Crystal; Space group; Method; Absorption of a small sphere in water (400 to 700 nm) [μm²/μm³]; Absorption of a small sphere in water (700 to 1350 nm) [μm²/μm³]
LiBa₂Pd₄Bi₃; P-4m2; r²SCAN+rVV10; 22; 9.0